DFT results

GdFeAl4 in P21/m, double counting: fixed, bands: r2scan, kelvin: 600 by r2SCAN+DMFT at 600 K with a fixed double counting -> proportion of states on the magnetic ions at the poorer edge of the DMFT band gap, defined as 0 if the gap is absent or set by a broad band 0.00 %
FeBe in P4/mmm by r²SCAN -> E$_{form}$ -0.10 eV/atom